MACE-MPA-0 (machine-learned potential) gives BaLiP (space group P63/mmc) an E_f of -0.9 eV/atom.